Computed values

Formula, Method, Remark, Result
"a-SiO2-Al2O3-La2O3 (20.7 mol% Al2O3 and 12.7 mol% La2O3, balance SiO2)", r2SCAN+rVV10, a learned potential made the glass, density (d) 3.422 g/cm³; Young's modulus (Y) 75.7 GPa; average cation coordination 4.66; mean bond distance 1.937 Å; formation energy per atom -3.20 eV atom⁻¹
"a-Al2O3-ZrO2-HfO2 (26 mol% ZrO2 and 11.4 mol% HfO2, balance Al2O3)", r²SCAN, a learned potential made the glass, static k value 11.6
amorphous Ga44In34Sn22 oxide, r2SCAN+rVV10, a learned potential made the glass, density (d) 6.193 g/cm³; Young's modulus (Y) 117 GPa; average cation coordination 5.26; mean bond distance 2.034 Å; formation energy per atom -1.87 eV atom⁻¹
a-Si0.52N0.48 (density 2.501 g/cm³), r²SCAN, a learned potential made the glass, static k value 8.85